rutile tantalum(IV) oxide was studied in r2SCAN, where its centre of the filled O p states equals -6.34 eV.

Within r2SCAN, SrTa2NbO6 (space group Immm) is found to have a centre of the filled O p states of -6.35 eV.

Within r2SCAN, LiNbO3-type LiReO3 is found to have a centre of the filled O p states of -5.33 eV.

BaTaO3 (space group Pm-3m) was studied in r2SCAN, where its centre of the filled O p states equals -6.42 eV.